Computed values

MgO (Fm-3m), Na on Mg's site next to Na on Mg's site, charge 0, spin 1, about D2h symmetry, nucleus: O with 4 Mg at 2.05 to 2.19 Å and 2 Na at 2.30 Å, with the most spin, mean of 2 alike by HSE06 hybrid DFT (remark: HSE06, which gave the structure, may spread the hole too far) => ¹⁷O principal hyperfine coupling constant (smallest in magnitude) 34.2 MHz, oxygen-17 hyperfine interaction tensor eigenvalue with the middle absolute value 34.4 MHz, principal component of A(¹⁷O) with the largest absolute value -118 MHz, A_iso^core(¹⁷O) 42.7 MHz
monoclinic HfO2, Ir_Hf defect, charge 0, spin 1/2, about C1 symmetry, nucleus: O with 1 Ir at 1.97 Å and 2 Hf at 2.07 to 2.09 Å, 1.97 Å from the atom with the most spin by HSE06 hybrid DFT => ¹⁷O principal hyperfine coupling constant (smallest in magnitude) 1.24 MHz, oxygen-17 hyperfine interaction tensor eigenvalue with the middle absolute value 4.37 MHz, principal component of A(¹⁷O) with the largest absolute value -12.7 MHz, A_iso^core(¹⁷O) 2.14 MHz
HfZrO4 (Pc), Ga on Hf's site next to Ta on Hf's site, polar orthorhombic phase, Hf and Zr in alternate (001) planes, charge +1, spin 1/2, about C1 symmetry, nucleus: O with 2 Hf at 2.03 to 2.23 Å and 1 Zr at 2.15 Å, 2.61 Å from the atom with the most spin by HSE06 hybrid DFT (remark: a lower, rearranged state exists) => ¹⁷O principal hyperfine coupling constant (smallest in magnitude) -1.35 MHz, oxygen-17 hyperfine interaction tensor eigenvalue with the middle absolute value -1.65 MHz, principal component of A(¹⁷O) with the largest absolute value -41.9 MHz, A_iso^core(¹⁷O) 11.3 MHz
monoclinic ZrO2 (P21/c), (O_i–Si_Zr) defect complex, charge -1, spin 1/2, about C1 symmetry, nucleus: O with 4 Zr at 2.15 to 2.26 Å and 1 O at 2.37 Å, 3.95 Å from the atom with the most spin by HSE06 hybrid DFT (remark: this charge is never the stable one) => ¹⁷O principal hyperfine coupling constant (smallest in magnitude) -2.25 MHz, oxygen-17 hyperfine interaction tensor eigenvalue with the middle absolute value -2.45 MHz, principal component of A(¹⁷O) with the largest absolute value -10.3 MHz, A_iso^core(¹⁷O) 1.97 MHz
ZnO, (H_i–Ag_Zn) defect complex, charge +1, spin 1/2, about Cs symmetry, nucleus: O with 4 Zn at 1.96 to 2.04 Å, 3.09 Å from the atom with the most spin by HSE06 hybrid DFT (remark: sensitive to the k-mesh) => ¹⁷O principal hyperfine coupling constant (smallest in magnitude) -6.40 MHz, oxygen-17 hyperfine interaction tensor eigenvalue with the middle absolute value -6.47 MHz, principal component of A(¹⁷O) with the largest absolute value -13.0 MHz, A_iso^core(¹⁷O) 1.56 MHz
rutile GeO2 (P42/mnm), Zn on Ge's site, charge +1, spin 3/2, about C2h symmetry, nucleus: O with 2 Ge at 1.93 to 1.95 Å and 1 Zn at 2.06 Å, with the most spin, mean of 2 alike by HSE06 hybrid DFT => ¹⁷O principal hyperfine coupling constant (smallest in magnitude) 24.2 MHz, oxygen-17 hyperfine interaction tensor eigenvalue with the middle absolute value 24.6 MHz, principal component of A(¹⁷O) with the largest absolute value -100 MHz, A_iso^core(¹⁷O) 35.6 MHz
alpha-Al2O3, (Zn_Al–Ge_Al) defect complex, charge +1, spin 1/2, about C1 symmetry, nucleus: O with 3 Al at 1.85 to 1.95 Å and 1 Zn at 1.93 Å, 2.7 Å from the atom with the most spin by HSE06 hybrid DFT => ¹⁷O principal hyperfine coupling constant (smallest in magnitude) 3.17 MHz, oxygen-17 hyperfine interaction tensor eigenvalue with the middle absolute value 3.33 MHz, principal component of A(¹⁷O) with the largest absolute value -75.8 MHz, A_iso^core(¹⁷O) 21.9 MHz
α-quartz SiO2 (P3221), Sn on Si's site next to Sn on Si's site, charge -1, spin 1/2, about C1 symmetry, nucleus: O with 1 Si at 1.59 Å and 1 Sn at 1.95 Å, 3.35 Å from the atom with the most spin by HSE06 hybrid DFT (remark: a lower, rearranged state exists) => ¹⁷O principal hyperfine coupling constant (smallest in magnitude) -15.3 MHz, oxygen-17 hyperfine interaction tensor eigenvalue with the middle absolute value -15.6 MHz, principal component of A(¹⁷O) with the largest absolute value -28.3 MHz, A_iso^core(¹⁷O) 3.00 MHz
rutile TiO2, Co_Ti defect, charge -1, spin 2, about D2h symmetry, nucleus: O with 2 Ti at 1.93 to 1.94 Å and 1 Co at 1.97 Å, 1.97 Å from the atom with the most spin, mean of 2 alike by HSE06 hybrid DFT (remark: the ground state is unsure) => ¹⁷O principal hyperfine coupling constant (smallest in magnitude) -12.8 MHz, oxygen-17 hyperfine interaction tensor eigenvalue with the middle absolute value -15.0 MHz, principal component of A(¹⁷O) with the largest absolute value -21.9 MHz, A_iso^core(¹⁷O) 4.01 MHz
cubic Y2O3 (Ia-3), (Zr_Y–Si_Y) defect complex, charge +1, spin 1/2, on the Y site with 6 O at a mean 2.28 Å and the Y site with 6 O at a mean 2.28 Å, about C1 symmetry, nucleus: O with 4 Y at 2.24 to 2.31 Å, 4.25 Å from the atom with the most spin by HSE06 hybrid DFT (remark: this charge is never the stable one) => ¹⁷O principal hyperfine coupling constant (smallest in magnitude) -8.50 MHz, oxygen-17 hyperfine interaction tensor eigenvalue with the middle absolute value -8.87 MHz, principal component of A(¹⁷O) with the largest absolute value -15.6 MHz, A_iso^core(¹⁷O) 1.42 MHz